First-principles data

[RPBE] Si₂Ta (space group P6₂22), interstitial B complexed with a Ta monovacancy, in a hole beside the vacant site (remark: not checked against measurements): formation energy relative to that of off-center B on Ta's site = -0.75 eV, formation energy relative to that of B's most stable site (extreme Ta-rich limit, where a native defect costs no energy) = 4.47 eV, formation energy relative to that of B's most stable site (extreme Si-rich limit, where a native defect costs no energy) = 0.00 eV, formation energy relative to that of B's most stable site (chemical potentials midway between their two extremes) = 1.66 eV